Calculated properties

crystal; space group; case; method; remark; result
InGaAl6P4As4; Imm2; -; PET-OMat-S+D3(BJ) (machine-learned potential); -; "longitudinal speed of sound in a polycrystal 5.971 km/s; transverse speed of sound in a polycrystal 3.319 km/s; elastic Debye temperature 392.3 K"
NiZn₁₃ (100) surface; C2/m, no. 12; 10.4 Å film; HISS; doubtful: it includes the strain energy of another functional's geometry; surface energy 1.0 J/m²
ordered In₀.₃₇₅Al₀.₆₂₅N; Cm, no. 8; Mg_Al (site 4 of 5), 1 in 10; r²SCAN; doubtful; "net spin moment of the cell 0.234 μB; largest spin moment on one atom 0.104 μB"
WPt6Ag; P4/mmm; Mg substituting for Ag, 1 in 4; GGA-PBEsol; -; substitution energy -2.2 eV
calcium diiodide (CaI₂); R3̄m, no. 166; S_I, 1 in 24; r²SCAN+D3(BJ); doubtful: differences from other cells or methods may come from unequal k-meshes, smearings or other settings; largest spin moment on one atom 0.679 μB
VZn₇; Fm3̄m, no. 225; -; PBEsol+DMFT; -; "largest lasting moment of a d shell in the paramagnet 1.430 μB; largest instantaneous moment of a d shell 2.463 μB"
ZrCuGaGe; P4/nmm, no. 129; neutral Cu_Zr, 32-atom cell, from the pure elements; optPBE-vdW; doubtful: it includes the strain energy of another functional's geometry; formation energy 2.6 eV
LaCuO3; R-3c; Bi substituting for Cu, 1 in 8; OFR2; doubtful: it includes the strain energy of another functional's geometry; substitution energy 0.1 eV
Y4C5; Pbam; Si substituting for C (site 3 of 3), 1 in 20; HSE; -; density of states within about 0.4 eV of the Fermi level 0.237 states/eV per atom
Sr₃B₂O₆; R3̄c, no. 167; Si_B, 1 in 8; B3LYP; -; "calculated widest gap near the Fermi level 2.857 eV; calculated gap between filled and empty levels 2.573 eV; net spin moment of the cell 1 μB; largest spin moment on one atom 0.096 μB"
YSc2Zn; P4mm; neutral Sc vacancy (4-fold site), 32-atom cell; GGA-PBEsol; -; density of states within about 0.4 eV of the Fermi level 1.358 states/eV per atom
In₇P₂As₂Sb₃; I4̄m2, no. 119; neutral Asᵢ, 28-atom cell, from the pure elements; optB88-vdW; doubtful: it includes the strain energy of another functional's geometry; formation energy 2.4 eV